Pt on Pd's site in amorphous Pd78Cu6Si16, mean over sites by PBEsol on r²SCAN geometries (remark: the same calculation in r2SCAN missed its lab check; a learned potential made the glass; some hops end in hardly any well; sites were chosen for an easy hop of the host's atom) → activation energy of the vacancy hop relative to Pd's own (barrier difference less binding) 0.10 eV
Pb_Pd substitutional defect in amorphous Pd78Cu6Si16, sample mean, one value per site by r²SCAN (remark: this method missed its lab check; a learned potential made the glass; only 1 site gave a value; sites were chosen for an easy hop of the host's atom) → activation energy of the vacancy hop relative to Pd's own (barrier difference less binding) -0.25 eV